crystal & symmetry & theory & result \\
\hline
Sc$_{3}$Mg$_{2}$In$_{3}$ & #71 & r2SCAN & mean Bader basin volume (Sc) 14.9 Å³; mean Bader basin volume (Mg) 9.7 Å³; mean Bader basin volume (In) 38.5 Å³ \\
Cr$_{3}$NiRh$_{6}$ & #11 & r2SCAN & mean Bader basin volume (Cr) 9.9 Å³; mean Bader basin volume (Ni) 10.8 Å³; mean Bader basin volume (Rh) 15.3 Å³ \\